First-principles data

With rVV10, we obtain for a 2D slab of monoclinic WMoTe₄ [No. 8] (1L) an electron affinity of 3.90 eV.